Simulation summary

## a-InGaZnO<sub>4</sub> (low density, 4.75 g/cc), O atom (bonded to 1 In, 1 Ga and 1 Zn at 1.84 to 2.09 Å), pristine, quenched model 7
r²SCAN with semicore states results
remark: such values missed their lab check; a learned potential made the glass
quadrupole coupling C_Q of ¹⁷O: 4.84 MHz